First-principles data

DD-RSH-CAM with spin-orbit coupling gives In$_2$O$_5$P in No. 12 a computed DD-RSH-CAM E$_g$(min. direct) − E$_g$(fundamental) of 0.68 eV.
DD-RSH-CAM with spin-orbit coupling predicts that Cd3SiO5 in P-43m has a computed DD-RSH-CAM E$_g$(min. direct) − E$_g$(fundamental) of 0.92 eV.
DD-RSH-CAM with spin-orbit coupling gives AlZnAsS in No. 160 a computed DD-RSH-CAM E$_g$(min. direct) − E$_g$(fundamental) of 0.00 eV.
DD-RSH-CAM with spin-orbit coupling predicts that BeLiAs in No. 129 has a computed DD-RSH-CAM E$_g$(min. direct) − E$_g$(fundamental) of 0.33 eV.
DD-RSH-CAM with spin-orbit coupling gives TaLi$_5$O$_5$ in No. 12 a computed DD-RSH-CAM E$_g$(min. direct) − E$_g$(fundamental) of 0.11 eV.
DD-RSH-CAM with spin-orbit coupling predicts that In$_2$MgSe$_2$S$_2$ in No. 166 has a computed DD-RSH-CAM E$_g$(min. direct) − E$_g$(fundamental) of 0.00 eV.
DD-RSH-CAM with spin-orbit coupling gives CdSiAsP in Cc a computed DD-RSH-CAM E$_g$(min. direct) − E$_g$(fundamental) of 0.00 eV.
DD-RSH-CAM with spin-orbit coupling predicts that AuCsTe in No. 51 has a computed DD-RSH-CAM E$_g$(min. direct) − E$_g$(fundamental) of 0.00 eV.
DD-RSH-CAM predicts that BeMgSi$_2$P$_4$ in No. 82 has a computed DD-RSH-CAM E$_g$(min. direct) − E$_g$(fundamental) of 0.00 eV.
DD-RSH-CAM with spin-orbit coupling gives Al$_2$InP$_3$ in No. 9 a computed DD-RSH-CAM E$_g$(min. direct) − E$_g$(fundamental) of 0.21 eV.
DD-RSH-CAM gives H$_2$S$_5$ in No. 15 a computed DD-RSH-CAM E$_g$(min. direct) − E$_g$(fundamental) of 0.09 eV.
DD-RSH-CAM with spin-orbit coupling predicts that ZnBa$_2$TeO$_6$ in No. 225 has a computed DD-RSH-CAM E$_g$(min. direct) − E$_g$(fundamental) of 0.00 eV.
DD-RSH-CAM with spin-orbit coupling gives ZnAgLaAs$_2$ in No. 10 a computed DD-RSH-CAM E$_g$(min. direct) − E$_g$(fundamental) of 0.21 eV.
DD-RSH-CAM gives P$_2$Cl$_4$ in No. 14 a computed DD-RSH-CAM E$_g$(min. direct) − E$_g$(fundamental) of 0.00 eV.
DD-RSH-CAM gives CaAl2O4 in C2 a computed DD-RSH-CAM E$_g$(min. direct) − E$_g$(fundamental) of 0.14 eV.
DD-RSH-CAM with spin-orbit coupling gives ZnLi$_6$O$_4$ in No. 137 a computed DD-RSH-CAM E$_g$(min. direct) − E$_g$(fundamental) of 0.00 eV.
DD-RSH-CAM with spin-orbit coupling predicts that Ga$_2$GeTe in No. 122 has a computed DD-RSH-CAM E$_g$(min. direct) − E$_g$(fundamental) of 0.00 eV.
DD-RSH-CAM with spin-orbit coupling predicts that NbLi$_5$O$_5$ in No. 12 has a computed DD-RSH-CAM E$_g$(min. direct) − E$_g$(fundamental) of 0.18 eV.
DD-RSH-CAM with spin-orbit coupling predicts that ordered CuInSe$_{1.5}$S$_{0.5}$ in No. 5 has a computed DD-RSH-CAM E$_g$(min. direct) − E$_g$(fundamental) of 0.00 eV.